DFT-PBEsol run on otherwise H-terminated Si(110), band of the Si-H stretch of SiH bonded to three Si (2 modes per cell) beside the reacting site before the step SiH3CH3(g) → SiH3* + CH3* (at two bonded surface atoms (bare Si and bare Si)), 1.3 nm² supercell finished: mean length of the bonds involved in the stretch = 1.508 angstrom
HSE06 at r2SCAN's lattice run on argutite (GeO2), complex formed by H in an interstitial position and As replacing Ge, charge 0, C1 symmetry, local vibrational mode: the 2nd highest of 2, a bend or wag of H across its bond to O finished: wave number within the harmonic approximation = 1314 cm^-1
G0W0@ωB97X-D3(BJ)//ωB97X-D3(BJ) run on gaseous CoO(OH), name: hydroxooxocobalt (remark: not checked against measurements) finished: IE of occupied level 1, numbered from the top with degenerate levels merged = 10.9 eV, IE of occupied level 2, numbered from the top with degenerate levels merged = 10.9 eV, IE of occupied level 3, numbered from the top with degenerate levels merged = 11.2 eV, IE of occupied level 4, numbered from the top with degenerate levels merged = 11.3 eV, IE of occupied level 5, numbered from the top with degenerate levels merged = 11.7 eV, IE of occupied level 6, numbered from the top with degenerate levels merged = 11.8 eV
LAK on r2SCAN geometries run on amorphous InGaO_x (In/Ga = 3/1), O atom (bonded to 4 In; 3.22 Å from the defect) at interstitial H (charge +1; as a hydroxyl; nearest metals Ga at 2.4 Å, In at 2.6 Å, In at 2.7 Å, In at 2.8 Å and In at 3.1 Å) (remark: such values missed their lab check; a learned potential made the glass; the sign means little, as η is near 1) finished: ¹⁷O QCC (C_Q) = -2.06 MHz
one-shot HSE06 on r2SCAN+rVV10 orbitals and geometries run on slab model of the orthorhombic Pca21 ZrO2 (100) surface (free-standing, 6 cation layers), polar axis c, 1×2 cell, bare, 1 Nb for Zr and 1 N for O per 51 Å² cell, dopants in the outermost cation layer (remark: not checked against measurements) finished: Nb doping energy relative to monoclinic NbON as reactant and monoclinic ZrO2 as product = -0.192 eV per Nb
DFT-HSE06 run on diamond-cubic Ge [Fd-3m], As–vacancy pair, μ_tot(q = 0) = 1 μB, μ_tot(q = -1) = 0 μB (remark: the spin is unsure; depends on the cell's size) finished: ε(0/-) − E_v = 0.17 eV, E_c − ε(0/-) = 0.63 eV
rev-vdW-DF2//r2SCAN+rVV10 run on hydroxylated α-cristobalite SiO2(101) (single silanols, 4.9 OH/nm²), reaction O-H* + TiCp(OMe)3 → O-Ti(C5H5)(OMe)2* + MeOH (first ligand exchange), 1.63 nm² surface cell (remark: r2SCAN+rVV10 missed its lab check on barriers) finished: activation energy E_a measured from the adsorbed state = 0.49 eV, TS energy relative to isolated reactants = -0.73 eV, reverse activation energy relative to the adsorbed products = 0.60 eV, overall kinetic barrier (largest E_later − E_earlier over all pairs of states, counting desorption) = 0.63 eV
r2SCAN+rVV10//rev-vdW-DF2 run on H2 adsorbed on Ru(0001) with a precoverage of 2.9 CH2CHCH2 nm⁻², 1.02 nm² surface supercell (remark: the same calculation in rev-vdW-DF2 missed its lab check on clean surfaces; it may split as it lands) finished: change in adsorption energy relative to the clean surface (positive = weaker binding) = 0.09 eV
ωB97M-V//r2SCAN+rVV10 run on fluorinated rutile SnO2(110) (9.3 F/nm²), reaction Sn* + 4 F* + 3 HI(g) → Sn vacancy + SnFI3(g) + 3 HF(g) at a top Sn atom (originally bonded to 5 O and 1 F), surface unit cell of 1.29 nm² (remark: r2SCAN+rVV10 missed its lab check on which materials etch; sensitive to the slab's thickness) finished: ΔE_overall per atom removed = 3.98 eV
DFT-r2SCAN run on amorphous multicomponent oxide with In, Ga and Zn cations in a mole ratio of 2:1:3, Zn atom (bonded to 4 O; 3.07 Å from the defect) at interstitial H (charge +1; as a hydroxyl; nearest metals Zn at 2.3 Å, Ga at 2.5 Å, Ga at 2.6 Å, In at 2.6 Å and In at 2.9 Å) (remark: such values missed their lab check; a learned potential made the glass) finished: ⁶⁷Zn quadrupolar coupling constant C_Q = 14.5 MHz, EFG tensor asymmetry = 0.00
RPBE//rev-vdW-DF2 run on HF* → F* + H* on Si-terminated tetragonal MoSi2(112) with 16.9 F/nm² precoverage, 1.24 nm² surface supercell (remark: the layer has a lower arrangement that the search missed; the barrier may be too high, as the path starts above the reactants' lowest state; the surface itself rearranges; the layer rearranges into a higher form than its reference, and a lower one may exist; may include a further rebuilding of the surface) finished: apparent activation energy relative to the gas-phase reactant = 1.48 eV, transition-state energy relative to that on the clean surface, both referenced to the gas phase = 1.09 eV
harmonic transition-state theory on rev-vdW-DF2 run on reaction Ni(acac)* → Ni(CH3C(O)CHC(CH2)O)* + H* on Al-terminated Ni2Al3(10-11), acac: acetylacetonate (remark: this method missed its lab check on barriers; the barrier may be too low, as DFT didn't follow the whole path) finished: lg(k_fwd/s⁻¹) at 200 °C = 10.1, lg(k_fwd/s⁻¹) at 300 °C = 10.5, lg(k_fwd/s⁻¹) at 400 °C = 10.8, log₁₀(k_−1/s⁻¹), reverse step, per site with θ = 1 for each reacting adsorbate, T = 300 °C = 10.2